Computed values

We ran LAK on r2SCAN geometries on an O atom (bonded to 2 In and 1 Zn; to 3 In and 1 Zn without the defect; 3.77 Å from the defect) at an O vacancy holding one H (charge -1; as H on metal; the missing O was bonded to 2 In and 1 Ga; nearest metals In at 1.9 Å, Ga at 1.9 Å, In at 2.1 Å, Zn at 3.9 Å and Zn at 3.9 Å) in a-InGaZnO4 at a low density of 5.53 g/cm³ (remark: such values missed their lab check; a learned potential made the glass; metals trap two of the electrons, and in HSE06 such forms are almost never as stable as charge +1) and found that its quadrupole coupling C_Q of ¹⁷O is 5.27 MHz.